crystal; space group; method; min. optical phonon freq. at Γ (imag. as negative) [cm-1]
GaAlWO6; P-421m; PET-MAD-S 1.6 (machine-learned potential); 71.20